{"compound": "interstitial H near the interface of SiO2 on relaxed Si0.25Ge0.75(001)", "system": "in a-SiO2, 1.0 Å from interface 2, nearest neighbours 1 Ge + 1 Si (q = +1) and 1 Si (q = -1)", "method": "HISS", "remark": "one site in one model; shallow levels aren't counted; its depth differs with its charge", "lowest-energy charge state with the Fermi level at the Si0.25Ge0.75 valence band edge [e]": 1, "stable charge state at the CBM of Si0.25Ge0.75 [e]": -1}